lithium zinc gallium chloride LiZn$_{2}$GaCl$_{6}$ in C2/c, #15 / r2SCAN+rVV10 / electrons per atom (filled shells, Zn 3d): 10 / band centre from the valence band top (filled shells, Zn 3d): -6.42 eV / electrons per atom (filled shells, Ga 4s): 1.9 / band centre from the valence band top (filled shells, Ga 4s): -2.56 eV / electrons per atom (filled shells, Ga 4p): 0.8 / electrons per atom (filled shells, Cl 3p): 5.6